{"formula": "gaseous SnCl2Br", "case": "name: bromodichlorotin", "xc": "ωB97X-D3(BJ)", "Sn partial atomic charge (Hirshfeld) [e]": 0.48, "Hirshfeld charge on each Cl atom [e]": -0.17, "Br partial atomic charge (Hirshfeld) [e]": -0.13, "Hirshfeld spin population on the Sn atom": 0.56, "Hirshfeld atomic spin population of each Cl": 0.13, "Hirshfeld spin population on the Br atom": 0.17}
{"formula": "gaseous Sn(OMe)3⁺", "case": "singlet, cation of: trimethoxotin", "xc": "ωB97X-D3(BJ)", "Sn partial atomic charge (Hirshfeld) [e]": 1.06, "Hirshfeld charge summed over the atoms of a single methoxo ligand [e]": -0.02}
{"formula": "gaseous SnCl2(OMe)", "case": "name: dichloro(methoxo)tin", "xc": "ωB97X-D3(BJ)", "Sn partial atomic charge (Hirshfeld) [e]": 0.56, "lowest Cl Hirshfeld atomic charge [e]": -0.19, "most positive stockholder (Hirshfeld) charge of any Cl atom [e]": -0.18, "net Hirshfeld charge on the methoxide ligand [e]": -0.19, "Hirshfeld spin population on the Sn atom": 0.56, "lowest Hirshfeld spin population on a single Cl atom": 0.13}
{"formula": "gaseous Sn(acac)", "case": "name: (acetylacetonato)tin", "xc": "ωB97X-D3(BJ)", "Sn partial atomic charge (Hirshfeld) [e]": 0.16, "acac ligand charge (Hirshfeld) [e]": -0.16, "Hirshfeld spin population on the Sn atom": 0.91, "Hirshfeld spin population on the acetylacetonato ligand": 0.10}
{"formula": "gaseous SnMeI2⁻", "case": "singlet, anion of: diiodo(methyl)tin", "xc": "ωB97X-D3(BJ)", "Sn partial atomic charge (Hirshfeld) [e]": 0.05, "Hirshfeld charge of the methyl ligand [e]": -0.27, "Hirshfeld charge on each I atom [e]": -0.39}
{"formula": "gaseous SnCl3(NH2)⁻", "case": "doublet, anion of: amidotrichlorotin", "xc": "ωB97X-D3(BJ)", "Sn partial atomic charge (Hirshfeld) [e]": 0.35, "lowest Cl Hirshfeld atomic charge [e]": -0.38, "most positive stockholder (Hirshfeld) charge of any Cl atom [e]": -0.34, "stockholder (Hirshfeld) charge on the amido ligand [e]": -0.24, "Hirshfeld spin population on the Sn atom": 0.50, "lowest Hirshfeld spin population on a single Cl atom": 0.08}
{"formula": "gaseous SnH3F⁻", "case": "doublet, anion of: fluorotrihydridotin", "xc": "ωB97X-D3(BJ)", "Sn partial atomic charge (Hirshfeld) [e]": -0.03, "lowest H Hirshfeld atomic charge [e]": -0.20, "most positive stockholder (Hirshfeld) charge of any H atom [e]": -0.16, "F partial atomic charge (Hirshfeld) [e]": -0.46, "Hirshfeld spin population on the Sn atom": 0.66, "lowest Hirshfeld spin population on a single H atom": 0.02}
{"formula": "gaseous SnMe3(OMe)⁻", "case": "doublet, anion of: methoxotrimethyltin", "xc": "ωB97X-D3(BJ)", "remark": "the ion is at best metastable", "Sn partial atomic charge (Hirshfeld) [e]": 0.28, "least positive q_Hirshfeld on one Me ligand [e]": -0.30, "maximum Hirshfeld charge on a single methyl ligand [e]": -0.25, "net Hirshfeld charge on the methoxide ligand [e]": -0.48, "Hirshfeld spin population on the Sn atom": 0.55, "lowest integrated Hirshfeld spin density on a single CH3 ligand": 0.02}
{"formula": "gaseous SnCl3(dmae)⁻", "case": "doublet, anion of: trichloro(2-dimethylaminoethoxo)tin", "xc": "ωB97X-D3(BJ)", "Sn partial atomic charge (Hirshfeld) [e]": 0.39, "lowest Cl Hirshfeld atomic charge [e]": -0.37, "most positive stockholder (Hirshfeld) charge of any Cl atom [e]": -0.34, "Hirshfeld charge on the 2-dimethylaminoethoxo ligand [e]": -0.31, "Hirshfeld spin population on the Sn atom": 0.45, "lowest Hirshfeld spin population on a single Cl atom": 0.11}
{"formula": "gaseous Sn(NEtMe)3⁻", "case": "singlet, anion of: tris(ethylmethylamido)tin", "xc": "ωB97X-D3(BJ)", "Sn partial atomic charge (Hirshfeld) [e]": 0.20, "Hirshfeld charge on each ethylmethylamido ligand [e]": -0.39}
{"formula": "gaseous Sn(nBu)Cl3⁺", "case": "doublet, cation of: butyltrichlorotin", "xc": "ωB97X-D3(BJ)", "Sn partial atomic charge (Hirshfeld) [e]": 0.65, "Hirshfeld charge on the butyl ligand [e]": 0.46, "Hirshfeld charge on each Cl atom [e]": -0.04, "Hirshfeld spin population on the Sn atom": 0.16, "Hirshfeld spin population on the butyl ligand": 0.64, "Hirshfeld atomic spin population of each Cl": 0.06}
{"formula": "gaseous SnCl3(OCH2CF3)⁺", "case": "doublet, cation of: trichloro(2,2,2-trifluoroethoxo)tin", "xc": "ωB97X-D3(BJ)", "Sn partial atomic charge (Hirshfeld) [e]": 0.69, "lowest Cl Hirshfeld atomic charge [e]": -0.05, "most positive stockholder (Hirshfeld) charge of any Cl atom [e]": -0.04, "Hirshfeld charge on the 2,2,2-trifluoroethoxo ligand [e]": 0.43, "Hirshfeld spin population on the Sn atom": 0.01, "lowest Hirshfeld spin population on a single Cl atom": 0.00}
{"formula": "gaseous SnH2(NMe3)⁺", "case": "doublet, cation of: dihydrido(trimethylamine)tin", "xc": "ωB97X-D3(BJ)", "Sn partial atomic charge (Hirshfeld) [e]": 0.54, "Hirshfeld atomic charge of each terminal H bound to the Sn centre [e]": -0.04, "Hirshfeld charge on the trimethylamine ligand [e]": 0.53, "Hirshfeld spin population on the Sn atom": 0.75, "Hirshfeld spin population on each terminal H atom bonded to the central Sn": 0.09, "Hirshfeld spin population on the trimethylamine ligand": 0.08}
{"formula": "gaseous Sn(NH2)3⁻", "case": "singlet, anion of: triamidotin", "xc": "ωB97X-D3(BJ)", "Sn partial atomic charge (Hirshfeld) [e]": 0.05, "sum of Hirshfeld atomic charges within each amido ligand [e]": -0.35}
{"formula": "gaseous Sn(vinyl)", "case": "name: vinyltin", "xc": "ωB97X-D3(BJ)", "Sn partial atomic charge (Hirshfeld) [e]": 0.19, "sum of Hirshfeld atomic charges over the vinyl group [e]": -0.19, "Hirshfeld spin population on the Sn atom": 0.92, "spin population on the CH=CH2 group (Hirshfeld)": 0.08}
{"formula": "gaseous SnH2Me⁺", "case": "singlet, cation of: dihydrido(methyl)tin", "xc": "ωB97X-D3(BJ)", "Sn partial atomic charge (Hirshfeld) [e]": 0.92, "Hirshfeld atomic charge of each terminal H bound to the Sn centre [e]": -0.01, "Hirshfeld charge of the methyl ligand [e]": 0.09}